rev-vdW-DF2 run on SiH2Cl2 adsorbed on Ni/Si-terminated NiSi(111) precovered with 1.9 Me-amd per nm², 1.54 nm² cell, Me-amd: N,N'-dimethylacetamidinate (remark: an adsorbed state may be short-lived; the search may have missed a lower arrangement of the layer) finished: r_max(Cl–Si), adsorbate-internal bonds = 2.08 Å, adsorbate Si–H bond length = 1.48 Å